Calculated properties

WMnB (space group Pnma), transition: Curie by PBE force theorem, Monte Carlo -> magnetic ordering temperature TC (force theorem) 455 K
CsCo2Bi2 (space group I4/mmm) by r²SCAN (remark: the magnetic order is undecided) -> maximum local magnetic moment 1.98 Bohr magnetons, saturation magnetization 0.00 T, absolute DOS spin polarization at EF 0.0 %, ferromagnetic stabilization energy relative to the lowest competing magnetic order -1 meV per magnetic atom
LuInF6 (space group Imma) by r²SCAN -> formation energy per atom -3.53 eV/atom
Ti6WSi (space group Pm-3) by r²SCAN -> mass per unit volume 6.35 g/cc, E_hull (compound itself excluded from the hull) 98 meV/atom, cohesive energy 5.27 eV/atom, electronic density of states at the Fermi level N(EF) 0.95 per eV per atom
LiZn2AlTe4 (space group I-42m) by r²SCAN -> calculated VBM–CBM gap 2.14 eV
ThAuSi (space group P6_3/mmc) by r²SCAN -> mass per unit volume 11.36 g/cc, E_hull (compound itself excluded from the hull) -25 meV/atom, cohesive energy 5.50 eV/atom, electronic density of states at the Fermi level N(EF) 0.69 per eV per atom
KSi2O4Cl (space group R-3m) by r2SCAN+rVV10 -> V/N 20.0 Å3/atom
Heusler CuAuZn2 by GGA-PBE -> net magnetization 0.00 μ_B/atom
Li2FeSiO4 (lithium iron silicate) (space group Pmn2_1) by r2SCAN+U -> formation energy per atom -2.49 eV/atom
YAlF6 (space group Fm-3m) by r²SCAN -> formation energy per atom -4.13 eV/atom
monoclinic germanium arsenide (space group C2/m) by r2SCAN+rVV10 -> formation energy per atom -0.06 eV/atom
FePd(CN)2 (space group R-3m) by r²SCAN -> mass per unit volume 5.09 g/cc, cohesive energy 5.29 eV/atom, electronic density of states at the Fermi level N(EF) 0.328 per eV per atom
Sr3MnN3H (space group P6_3/m) by r²SCAN -> formation energy per atom -0.90 eV/atom
K2PdO2 (space group Immm) by HSE -> V/N 16.3 Å3/atom
Na3TaTe4 (space group P-43m) by GGA-PBE -> calculated VBM–CBM gap 1.90 eV
NaOH (sodium hydroxide) (space group P2_12_12_1) by GGA-PBE -> shear elastic modulus 12.5 GPa, tensile modulus 31 GPa
ZrS2 (zirconium disulfide) (space group P-3m1) by HSE06+D3 -> calculated Eg^dir 2.20 eV, mass per unit volume 4.01 g/cc; vs measured: density 3.82 g/cm³ (hexagonal, theoretical density)
Fe3O4F (space group Cc) by r2SCAN+U -> V/N 10.7 Å3/atom
LiBiHf2O6 (space group Pmc21) by r²SCAN -> V/N 12.7 Å3/atom
Cs3CoCl5 (space group I4/mcm) by r2SCAN+U+rVV10 -> calculated Eg^dir 3.62 eV
MgBe2H6 (space group C2) by an optimally tuned hybrid (PBE-based) -> calculated Eg,dir − Eg,fund (OT hybrid functional) 0.42 eV, tuned amount of Fock exchange in the short range 49.2 %, spread Ω of the Wannier function used in the optimal tuning 1.10 Å²
MgNi2C (space group P4/mmm) by r²SCAN -> maximum local magnetic moment 0.29 Bohr magnetons, saturation magnetization 0.15 T, absolute DOS spin polarization at EF 20 %, ferromagnetic stabilization energy relative to the lowest competing magnetic order 5 meV per magnetic atom
MnNiGa (space group P4/nmm) by r²SCAN -> formation energy per atom -0.26 eV/atom
ScNiSi (space group P-62m) by r²SCAN -> mass per unit volume 4.99 g/cc, cohesive energy 5.29 eV/atom, electronic density of states at the Fermi level N(EF) 0.472 per eV per atom